ordered Hf0.5Zr0.5O2 [Pc], yttrium–hydrogen complex (Y_Zr–H_i), polar orthorhombic phase, Hf and Zr in alternate (001) planes, charge +1, spin 1/2, about C1 symmetry, nucleus: Zr with 7 O at 2.07 to 2.20 Å and 1 H at 2.43 Å, 3.2 Å from the atom with the most spin / PBEsol on HSE06 geometries (remark: a lower, rearranged state exists) / quadrupole coupling eQVzz/h of ⁹¹Zr: 10.7 MHz / net spin on the atom (in its Voronoi cell): -0.004 electrons
m-zirconium oxide, carbon–niobium complex (C_O–Nb_Zr), charge 0, spin 1/2, on the O site with 4 Zr at a mean 2.21 Å, about C1 symmetry, nucleus: Zr with 6 O at 2.04 to 2.29 Å and 1 C at 2.38 Å, 2.38 Å from the atom with the most spin / HSE06 hybrid DFT (remark: not checked against measurements; this charge is never the stable one) / quadrupole coupling eQVzz/h of ⁹¹Zr: -21.5 MHz / field-gradient asymmetry η: 0.30